| Formula | Space group | Method | Remark | Highest zone-center phonon [cm⁻¹] |
|---|---|---|---|---|
| HfTiV2N4 | P2/m, No. 10 | MACE-MPA-0 (machine-learned potential) | without LO-TO splitting | 572 |
| strontium diazenide | I4/mmm, No. 139 | PET-OMAD-S (machine-learned potential) | without LO-TO splitting | 1554 |